DFT results

Task: estimate the r²SCAN result for Ti2GeWN6 (Ibca).
Answer: D_calc 6.88 g/cc, cohesive energy 5.76 eV atom⁻¹ and density of states at the Fermi level 0.014 per eV per atom

Task: estimate the r²SCAN result for MnFe3Al8 (P4/mmm).
Answer: ΔH_f -0.2 eV atom⁻¹

Task: estimate the r²SCAN result for CaNi (R-3m) (remark: the magnetic order is undecided).
Answer: maximum local moment m_max 0.17 μB, saturation magnetisation μ_0M_s 0.03 T, spin polarization ratio at the Fermi energy (absolute value) 29 % and lowest energy among non-FM spin configurations, referenced to FM -0.1 meV per magnetic atom

Q: What does r²SCAN give for WCu (P4/nmm)?
A: The ΔH_f is 0.3 eV atom⁻¹.

Q: What does r2SCAN+rVV10 give for CoBTe3 (R-3)?
A: The ΔH_f is 0.0 eV atom⁻¹.

Q: What does r2SCAN+U give for the (021) surface of NiSO4 (Pnma)?
A: The E_vac − E_VBM is 8.1 eV.

Q: What does r²SCAN give for Hf6MnBi2 (P-62m)?
A: The energy above the convex hull of competing phases is 36 meV atom⁻¹ and the density of states at the Fermi level is 0.39 per eV per atom.

Q: What does r²SCAN give for LaMnPd6 (Fm-3m)?
A: The magnetic moment per atom is 0.0 μ_B/atom.

Q: What does r2SCAN+rVV10 give for Bi2ZnZrO6 (P2_1)?
A: The V/N is 14 Å3/atom.

Q: What does r2SCAN+U+rVV10 give for Li7MgMn6S7Br7 (P3)?
A: The maximum local moment m_max is 4.30 μB, the saturation magnetisation μ_0M_s is 0.00 T and the lowest energy among non-FM spin configurations, referenced to FM is -59 meV per magnetic atom.

Task: estimate the r²SCAN result for Sr10Ni5O19 (Immm) (remark: the magnetic order is undecided).
Answer: magnetic moment per atom 0.1 μ_B/atom

Task: estimate the r2SCAN+U result for LaCuO3 (Fd-3m).
Answer: D_calc 6.32 g/cc, energy above the convex hull of competing phases 672 meV atom⁻¹ and density of states at the Fermi level 0.25 per eV per atom

Q: What does r2SCAN+rVV10 give for Mn3CoP3 (Pnma) (remark: the magnetic order is undecided)?
A: The magnetic moment per atom is 0.0 μ_B/atom.

Q: What does r²SCAN give for SrO (Pm-3m)?
A: The shear modulus G is 34 GPa and the Young modulus is 92 GPa.
Experimentally, SrO (Fm-3m) has a shear modulus of 58.7 GPa and a Young's modulus of 146.9 GPa (240 K, Hill average of single-crystal elastic constants).

Q: What does r²SCAN give for ZrWOs (Imma)?
A: The bulk modulus is 250 GPa.

Task: estimate the HSE06 result for CsRbO (R-3m).
Answer: calculated band-gap energy 1.8 eV